Calculated properties

| Formula | System | Method | Remark | Result |
|---|---|---|---|---|
| gaseous Ir(iPr-amd)(CO) | name: carbonyl(N,N'-diisopropylacetamidinato)iridium | G0W0@ωB97X-D3(BJ)//ωB97X-D3(BJ) | not checked against measurements | electron binding energy of occupied level 7, numbered downward from the highest with degenerate levels taken together 11.7 eV; electron binding energy of occupied level 8, numbered downward from the highest with degenerate levels taken together 12.6 eV; electron binding energy of occupied level 9, numbered downward from the highest with degenerate levels taken together 12.9 eV; electron binding energy of occupied level 10, numbered downward from the highest with degenerate levels taken together 13.2 eV; electron binding energy of occupied level 11, numbered downward from the highest with degenerate levels taken together 13.7 eV; electron binding energy of occupied level 12, numbered downward from the highest with degenerate levels taken together 14.4 eV |
| amorphous HfO2 with 6.7 F per nm² | Cl atom (bonded to 2 Hf of the surface) of reacted SiCl4 (split into Cl3Si (on O) and Cl (on Hf)), coverage 0.84 per nm² | HSE06 ΔSCF on r2SCAN+rVV10 geometries | its lab check passed, but had no case like this; one small patch, and a learned potential made the glass; the surface is metastable, as it has a lower form; other products may be lower | EB(Cl 2p3/2) (adsorbate-free surface E_vac = 0, calibrated to one experimental line) 203.92 eV |
| Bi impurity at the Sigma 3 (111) symmetric tilt boundary about [11̄0] in bcc Mo | one impurity atom per 0.69 nm² | r²SCAN | this method missed its lab check | segregation energy at the most stable site, relative to a substitutional site in bulk Mo (negative = favorable segregation) -1.76 eV |
| V_S + 2H defect close to the a-SiO₂/1L-MoS₂ interface | distance to interface 1 = 1.5 Å, in 1L-MoS₂ | HSE06+D3(BJ) | one site in one model | spin-only total magnetic moment of the supercell, charge state +2 0.00 μB |
| the reaction Co(CO)2* → Co(CO)* + CO* on Al/Co-terminated CoAl(110) precovered with 5.5 AlCl per nm² | 0.91 nm² cell | optB88-vdW//rev-vdW-DF2 | the same calculation in rev-vdW-DF2 missed its lab check on clean surfaces' barriers; no saddle, as the path falls straight to the products | energy of the highest point on the proposed reaction path with respect to the isolated adsorbed products 0.31 eV |
| hydroxylated α-Al2O3(1-102), with 4.1 terminal OH and 4.1 bridging OH per nm² | C atom (bonded to 2 H, O and C) of intact adsorbed EtOH, coverage 0.82 per nm² | HSE06 ΔSCF on r2SCAN+rVV10 geometries | - | EB(C 1s) (adsorbate-free surface E_vac = 0, calibrated to one experimental line) 291.86 eV |
| HfO2/SiO2 on Si(110) | O vacancy (charge +2; 0.9 Å into the amorphous HfO2 from the SiO2/HfO2 interface nearest the channel's upper face; nearest its centre are Hf at 2.1 Å, O at 2.1 Å and O at 2.1 Å) in a stack | PBEsol on HSE06 geometries | atoms' shifts narrowly missed their lab check; one small model of the interface; includes a wider rearrangement of the stack | defect-induced Hf 4f core-level binding-energy shift without final-state effects, for an individual atom 2.1 Å from the defect centre 0.97 eV; defect-induced O 1s BE shift without final-state effects (one atom 2.1 Å from the defect center, lower signed value of the 2 site types there) 0.09 eV; initial-state O 1s BE shift due to the defect for the atom with the higher of 2 distinct values 2.1 Å from its center 0.67 eV; defect-induced O 1s core-level binding-energy shift without final-state effects, for an individual atom 2.3 Å from the defect centre 1.45 eV; defect-induced Hf 4f core-level binding-energy shift without final-state effects, for an individual atom 2.3 Å from the defect centre -0.15 eV; defect-induced O 1s core-level binding-energy shift without final-state effects, for an individual atom 2.5 Å from the defect centre 0.48 eV |
| the reaction Rh(CH2CHCH2)(CO)2* → Rh(CH2CHCH2)(CO)* + CO* on Si-terminated MnP-type RhSi(011) (axes b < a < c) precovered with 7.6 Cl per nm² | 1.58 nm² cell | RPBE//rev-vdW-DF2 | the layer rearranges into a higher form than its reference, and a lower one may exist; the reactant is unbound in this method, so this means little; the top lies below the separated reactants or products | activation energy from the adsorbed reactant -0.09 eV |